{"compound": "hexagonal ScHf5", "space_group": "#189", "method": "PBEsol", "DOS within ~0.2 eV of EF [states/eV per atom]": 0.659}
{"compound": "Lu", "space_group": "P63/mmc", "system": "+1% biaxial strain in the (0001) plane", "method": "r²SCAN", "DOS within ~0.2 eV of EF [states/eV per atom]": 1.667, "Fermi-surface average of vF [10⁵ m/s]": 3.034, "E_strain [meV/atom]": 1.071, "average of the two in-plane principal stresses (tension taken as positive) [GPa]": 1.080}
{"compound": "Mo2Se3Te", "space_group": "P3m1", "system": "-1.2% biaxial strain in the (0001) plane", "method": "PBE+D3(BJ)", "hole effective mass (harmonic mean over directions) [m_e]": 1.724, "E_strain [meV/atom]": 4.103, "average of the two in-plane principal stresses (tension taken as positive) [GPa]": -2.567}
{"compound": "tetragonal AlNbO4", "space_group": "#115", "method": "PW91", "calculated band gap Eg [eV]": 2.23}
{"compound": "tetragonal TaNbS8", "space_group": "#89", "method": "PBEsol", "DOS within ~0.2 eV of EF [states/eV per atom]": 0.246}
{"compound": "monoclinic MgCd2ZnTe4", "space_group": "#6", "system": "at 6 GPa", "method": "PET-OMAD-S (machine-learned potential)", "volume [Å3/atom]": 28.6}
{"compound": "layered LiCoO2", "system": "-1.5% biaxial strain in the (11-20) plane", "method": "AM05", "E_strain [meV/atom]": 4.074, "average of the two in-plane principal stresses (tension taken as positive) [GPa]": -5.090}
{"compound": "tetragonal CsPbI2Br", "space_group": "#123", "system": "at 2 GPa", "method": "PBEsol", "relative volume change [%]": -8.296}
{"compound": "monoclinic SnGe4SeTe4", "space_group": "#8", "system": "+2% biaxial strain in the (010) plane", "method": "PBEsol", "E_strain [meV/atom]": 5.511, "average of the two in-plane principal stresses (tension taken as positive) [GPa]": 1.658}
{"compound": "tetragonal Li4ZrTiSi2O10", "space_group": "#99", "system": "+2.4% biaxial strain in the (001) plane, other dimensions held", "method": "HSE06", "calculated band gap Eg [eV]": 4.96}
{"compound": "orthorhombic Ir2NiCuAl4", "space_group": "#65", "method": "SevenNet-0 (machine-learned potential)", "remark": "doubtful: it relaxed to a cell whose proportions differ from the given one's by over 8%", "volume [Å3/atom]": 13.3}
{"compound": "orthorhombic Pd2Cu", "space_group": "#63", "system": "at 8 GPa", "method": "PBEsol", "cell length a [Å]": 3.674, "length of lattice vector b [Å]": 11.32, "lattice constant c [Å]": 3.770, "theoretical density [g/cm3]": 11.70, "average nearest-neighbor distance [Å]": 2.604, "Cu-site bond length averaged over the 12 nearest neighbours [Å]": 2.637}